r2SCAN+rVV10 gives Ti2O3(OH)2·2H2O [#12] a formation energy per atom of -1.96 eV atom⁻¹.
DFT (r2SCAN) gives La2ThO4Te [#123] a formation energy per atom of -3.62 eV atom⁻¹.
r2SCAN+rVV10 gives KSrPSe3S [#62] a formation energy per atom of -1.21 eV atom⁻¹.
r2SCAN+rVV10 predicts that Cs2SnGeI6 [#38] has a formation energy per atom of -0.98 eV atom⁻¹.
DFT (r2SCAN) gives Th2ScSi6 [#191] a formation energy per atom of -0.52 eV atom⁻¹.
r2SCAN+U predicts that Sr2NiIrO6 [C2/m] has a formation energy per atom of -2.01 eV atom⁻¹.
optB86b-vdW gives PbHgBr3 [#12] a formation energy per atom of -0.63 eV atom⁻¹.
r2SCAN+rVV10 predicts that NiAsP [Cc] has a formation energy per atom of -0.28 eV atom⁻¹.